First-principles data

| crystal | space group | case | method | remark | Ru-Al bond length (most elongated bond of this type) under a tensile strain of 32.5% [Å] |
|---|---|---|---|---|---|
| RuAl (ruthenium monoaluminide) | Pm-3m | tensile loading in the [110] direction, uniaxial stress state | r²SCAN | run without spin, though a magnetic state lies lower at the highest stress; past the first instability in r2SCAN | 3.137 |